DFT results

| formula | space group | system | functional | remark | surface energy per unit area [J m⁻²] |
|---|---|---|---|---|---|
| Hf₂Mo₂C₃ (101) surface | #12 | - | r2SCAN meta-GGA | - | 2.22 |
| Zr₄TaAl₃ (310) surface | #140 | - | DFT (PBEsol) | - | 2.06 |
| SnTe₅ (01-12) surface | #164 | - | r2SCAN+rVV10 | - | 0.36 |
| Co2TaAl | Fm-3m | (211) surface | r2SCAN meta-GGA | - | 3.13 |
| Zn₂HfO₄ (100) surface | #91 | - | r2SCAN meta-GGA | - | 0.98 |
| Na₆MnTe₄ (11-20) surface | #186 | - | r2SCAN+rVV10 | - | 0.36 |
| Lu₆TaBi₂ (10-10) surface | #189 | - | r2SCAN meta-GGA | - | 0.83 |
| HfZr₂O (001) surface | #52 | - | r2SCAN+rVV10 | - | 2.22 |
| Pd₁₃Al₂ (511) surface | #12 | - | r2SCAN meta-GGA | - | 1.50 |
| Heusler MgPd₂Sb (331) surface | - | - | r2SCAN+rVV10 | perhaps lowered by a distortion | 1.10 |
| half-Heusler ScRhTe (100) surface | - | - | r2SCAN+rVV10 | - | 1.40 |
| CsAlTe₃ (100) surface | #14 | - | r2SCAN+rVV10 | - | 0.18 |
| Sr₄FeO₆ (11-1) surface | #15 | - | r2SCAN meta-GGA | - | 0.85 |
| Ca₄Hf₃TiO₁₂ (001) surface | #107 | - | r2SCAN+rVV10 | perhaps lowered by a distortion | 1.44 |
| PtTe₇Se₃₂ (101) surface | #1 | - | r2SCAN+rVV10 | - | 0.21 |
| Ba₅Si₈O₂₁ (100) surface | #15 | - | r2SCAN meta-GGA | - | 0.79 |